DFT results

With DFT-PBEsol, we obtain for Sr2AlNbO6 (strontium aluminum niobium oxide) in Fm-3m (+0.5% equibiaxial strain in (110)) an energy difference ΔE with respect to the unstrained lattice of 0.672 meV atom⁻¹ and a mean biaxial stress (tension positive) of 1.825 GPa.
With DFT (r2SCAN), we obtain for AgB2CuS4 in I-4 (+1.2% equibiaxial strain in (100)) an energy difference ΔE with respect to the unstrained lattice of 1.990 meV atom⁻¹ and a mean biaxial stress (tension positive) of 1.743 GPa.
Calculations on gamma-InSe (sheared by +3.38% between the [1-100] and [11-20] axes) with r²SCAN+D3(BJ) yield an energy difference ΔE with respect to the unstrained lattice of 2.518 meV atom⁻¹ and a shear component of the stress tensor of 0.809 GPa.
Calculations on Ge4SSeTe2 in R3m (-0.5% equibiaxial strain in (0001)) with rev-vdW-DF2 yield an energy difference ΔE with respect to the unstrained lattice of 0.364 meV atom⁻¹ and a mean biaxial stress (tension positive) of -0.458 GPa.
Calculations on RbTcF6 in Fm-3m (+3% biaxial strain in the (110) plane, other dimensions held) with DFT (r2SCAN) yield an energy difference ΔE with respect to the unstrained lattice of 3.774 meV atom⁻¹ and a mean biaxial stress (tension positive) of 0.683 GPa.
With OFR2, we obtain for MgHfN2 (magnesium hafnium nitride) in R-3m (-0.5% axial strain in the [0001] direction) an energy difference ΔE with respect to the unstrained lattice of 0.344 meV atom⁻¹ and a uniaxial stress σ (positive in tension) of -1.815 GPa.
Calculations on the Mn-Co-Al compound Mn2CoAl in F-43m (+0.5% axial strain in the [001] direction) with MACE-MPA-0 (machine-learned potential) yield an energy difference ΔE with respect to the unstrained lattice of 0.096 meV atom⁻¹ and a uniaxial stress σ (positive in tension) of 0.520 GPa.
With TPSS, we obtain for RbMgBi in P4/nmm (-1.5% biaxial strain in the (110) plane) an energy difference ΔE with respect to the unstrained lattice of 2.105 meV atom⁻¹ and a mean biaxial stress (tension positive) of -0.626 GPa.
With MACE-MPA-0+D3(BJ) (machine-learned potential), we obtain for HfSnS4 (hafnium tin sulfide) in P3m1 (-1.5% equibiaxial strain in (0001)) an energy difference ΔE with respect to the unstrained lattice of 5.741 meV atom⁻¹ and a mean biaxial stress (tension positive) of -2.879 GPa.
Calculations on BaBi2Al2O7 in R32 (-1.5% biaxial strain in the (0001) plane) with AM05 yield an energy difference ΔE with respect to the unstrained lattice of 3.117 meV atom⁻¹ and a mean biaxial stress (tension positive) of -1.879 GPa.
Calculations on high-temperature tetragonal NbO5P (-0.8% equibiaxial strain in (100)) with DFT (r2SCAN) yield an energy difference ΔE with respect to the unstrained lattice of 1.238 meV atom⁻¹ and a mean biaxial stress (tension positive) of -2.090 GPa.
With DFT (r2SCAN), we obtain for In2LiSbTe2 in I-4m2 (-0.75% equibiaxial strain in (110)) an energy difference ΔE with respect to the unstrained lattice of 0.466 meV atom⁻¹ and a mean biaxial stress (tension positive) of -0.298 GPa.
Calculations on NaGaAs (sodium gallium arsenide) in C2/m (sheared by +2.25% between the [001] and [010] axes) with PET-MAD-S 1.6 (machine-learned potential) yield an energy difference ΔE with respect to the unstrained lattice of 0.495 meV atom⁻¹ and a shear component of the stress tensor of 0.308 GPa.
With MACE-MPA-0 (machine-learned potential), we obtain for the W-Ag compound W5Ag in Cmmm (-1% equibiaxial strain in (001)) an energy difference ΔE with respect to the unstrained lattice of 4.361 meV atom⁻¹ and a mean biaxial stress (tension positive) of -4.400 GPa.
Calculations on 2H-CuO2Y in P63/mmc (sheared by +1.2% between the [11-20] and [1-100] axes) with PET-OMat-S (machine-learned potential) yield an energy difference ΔE with respect to the unstrained lattice of 0.523 meV atom⁻¹ and a shear component of the stress tensor of 0.866 GPa.
Calculations on GeO4Si in Cmmm (+1% equibiaxial strain in (001)) with DFT (r2SCAN) yield an energy difference ΔE with respect to the unstrained lattice of 2.195 meV atom⁻¹ and a mean biaxial stress (tension positive) of 4.600 GPa.